Calculated properties

formula; system; theory; remark; trap energy ET − EV for the 0/-1 transition, with respect to the In0.5Ga0.5As valence band [eV]
an As dangling bond (backed by one As, one Ga and one In) with added SH near the interface of Al2O3 on As-terminated In0.5Ga0.5As(001); 1.3 Å into the In0.5Ga0.5As from interface 2, the lower As-terminated (001) face of In0.5Ga0.5As against Al2O3; TASK; "one site in one model; a metastable level in HSE06; a lower structure may be missing; the passivant also bonds to other atoms; the passivant doesn't stay bonded at the defect; the defect moves or rebonds away from this site; a nearby site is lower; a lower state of another sort isn't counted; its depth differs with its charge; the same calculation in HSE06 missed its lab check"; 0.64